Calculations on SrZn$_{2}$O$_{3}$ in Immm with PBEsol yield an isotropic aggregate V$_{S}$ of 3.079 km s⁻¹ and a θ$_{D}$ from elastic constants of 445.4 K.

With r²SCAN, we obtain for RbSnGaF$_{6}$ in P1 (remark: doubtful) an isotropic aggregate V$_{S}$ of 1.775 km s⁻¹ and a θ$_{D}$ from elastic constants of 231.8 K.

With GFN1-xTB (tight binding), we obtain for PbSi$_{5}$C$_{6}$ in Pmm2 an isotropic aggregate V$_{S}$ of 4.999 km s⁻¹ and a θ$_{D}$ from elastic constants of 719.6 K.

With r²SCAN, we obtain for Zn$_{2}$PtAg in Pmmm an isotropic aggregate V$_{S}$ of 1.831 km s⁻¹ and a θ$_{D}$ from elastic constants of 249.7 K.